First-principles data

According to SevenNet-0 (machine-learned potential), CsRb2ScF6 (Fm-3m) (remark: doubtful: the cell and its end members may not have kept one structure) has a mixing enthalpy with respect to Fm-3m Cs3ScF6 and Fm-3m Rb3ScF6 of 37.36 meV per atom.